Computed values

At the DFT-LDA level, a substitutional zirconium impurity at the vanadium site (site 2 of 3) in Ba5O14V5 [P-3m1] (1/5 substitution) (remark: doubtful: it includes the strain energy of another functional's geometry) shows a substitution energy of -1.6 eV.
According to HSE06 hybrid DFT, a substitutional nickel impurity at the platinum site in Ba2Ga4PtZn3 [P-4m2] (1/4 substitution) has a substitution energy of 1.5 eV.
At the r2SCAN meta-GGA level, a substitutional platinum impurity at the silver site (next to 8 Ag, 2 Al and 2 In) in ordered Ag3In0.5Al0.5 [P4/mmm] (1/24 substitution) shows a substitution energy of -0.9 eV.
At the HSE06 hybrid DFT level, a substitutional arsenic impurity at the phosphorus site (next to 3 Pd) in La2P2PdPt [P-6m2] (1/8 substitution) shows a substitution energy of 0.1 eV.
According to DFT-LDA, a substitutional selenium impurity at the arsenic site (site 5 of 5) in ordered InP0.125As0.875 [Pmm2] (1/14 substitution) (remark: doubtful: it includes the strain energy of another functional's geometry) has a substitution energy of -0.1 eV.
At the rVV10 level, a substitutional antimony impurity at the sulfur site in Hf3SSe3Te2 [P3m1] (1/4 substitution) shows a substitution energy of 2.9 eV.
At the AM05 level, Pb substituting for Ag in RbKAg2Te2 [P-3m1] (1 in 8) (remark: doubtful: it includes the strain energy of another functional's geometry) shows a substitution energy of 1.2 eV.
At the r2SCAN meta-GGA level, substitutional vanadium in Pd (1/27 substitution) shows a substitution energy of -1.8 eV.
At the HSE06 hybrid DFT level, a substitutional lead impurity at the tin site in PSbSnZn [I212121] (1/8 substitution) (remark: doubtful: it includes the strain energy of another functional's geometry) shows a substitution energy of 0.6 eV.
At the r²SCAN+SOC level, a substitutional gold impurity at the silver site (site 2 of 5) in AgCu [P4mm] (1/20 substitution) (remark: doubtful: it includes the strain energy of another functional's geometry) shows a substitution energy of -0.4 eV.
At the HSE06 hybrid DFT level, a substitutional molybdenum impurity at the scandium site (14-fold site) in Ge3Sc5 [Fmmm] (1/20 substitution) shows a substitution energy of 0.9 eV.
According to BEEF-vdW, a substitutional tin impurity at the zinc site in Cu2GeTe4Zn [I-4] (1/4 substitution) (remark: doubtful: it includes the strain energy of another functional's geometry) has a substitution energy of 1.2 eV.
According to DFT-LDA, a substitutional arsenic impurity at the sulfur site (site 2 of 5) in ordered HfSnS2.5Se1.5 [Pm] (1/10 substitution) (remark: doubtful: it includes the strain energy of another functional's geometry) has a substitution energy of 2.6 eV.
According to r2SCAN meta-GGA, a substitutional silicon impurity at the oxygen site (site 3 of 3) in O11SrTa4 [P6322] (1/22 substitution) has a substitution energy of 8.5 eV.
According to MACE-MPA-0 (machine-learned potential), a substitutional germanium impurity at the arsenic site (site 3 of 3) in Al6As3P2Sb [P3m1] (1/9 substitution) has a substitution energy of 1.6 eV.
According to r2SCAN meta-GGA, a substitutional yttrium impurity at the magnesium site in CdMgO3Zn [C2/m] (1/6 substitution) has a substitution energy of -1.3 eV.